First-principles data

Task: estimate the r2SCAN+rVV10 result for F6SbTl (space group R-3).
Answer: largest principal effective mass of holes 7.34 m_0, separation ΔE between the top valence band and the next lower band at the hole band edge 1.79 eV, smallest splitting between the lowest and next conduction bands near the conduction band minimum 2.73 eV and minimum energy spacing between the highest and second-highest valence bands near the band edge 1.68 eV

Q: What does r2SCAN+rVV10 give for BaHPtSb (space group P3m1)?
A: The magnetic moment per atom is 0.0 Bohr magnetons per atom.

Q: What does GGA-PBEsol give for Re51Sn (space group P-6)?
A: The E_f is 0.0 eV atom⁻¹.

Q: What does r2SCAN+rVV10 give for CsCeTe4 (space group P4/nbm)?
A: The maximum local magnetic moment is 0.98 Bohr magnetons, the magnetisation μ0M is 0.00 T and the E(lowest non-FM order) − E(FM) is -2 meV per magnetic atom.

Q: What does r2SCAN+rVV10 give for Ag2Br3Cs2I (space group Pmma)?
A: The density ρ is 5.14 g/cc, the energy above the convex hull of competing phases is 9 meV per atom and the cohesive energy is 2.92 eV atom⁻¹.

Q: What does r2SCAN+rVV10 give for the (100) surface plane of B1 LaSb?
A: The surface formation energy is 0.7 J m⁻².

Q: What does r²SCAN give for BCCeNi (space group P4/nmm)?
A: The density ρ is 7.34 g/cc, the energy above the convex hull of competing phases is -6 meV per atom, the cohesive energy is 6.11 eV atom⁻¹ and the DOS at the Fermi level is 0.94 per eV per atom.

Task: estimate the r²SCAN result for B4Cr3V (space group Cm).
Answer: cell volume per atom 8 Å³/atom

Q: What does PET-MAD (on structures that it relaxed, not DFT) give for the (001) surface plane of Fe2Si2Th (space group I4/mmm)?
A: The NH3 dissociation barrier starting from the gas-phase molecule, with energies and relaxed structures from a machine-learned interatomic potential is 0.00 eV and the dissociation barrier of adsorbed NH3 (MLIP, on MLIP-relaxed structures) is 0.86 eV.

Q: What does r²SCAN give for O6PbSi2 (space group P-31m)?
A: The cell volume per atom is 10 Å³/atom.

Q: What does r2SCAN give for GaAs, doped with 10^17.6 cm⁻³ Be, grown at 600 °C with anion share 0.5?
A: The log₁₀(p/cm⁻³) is 17.55 and the supersaturation (μ − μ_sat) is -1.02 eV.

Q: What does a learned potential (on structures that it relaxed and DFT didn't) give for CdF6Pb2 (space group Immm) (ion: F, by: vacancy, directions: 1)?
A: The F vacancy migration barrier from a machine-learned potential is 0.11 eV.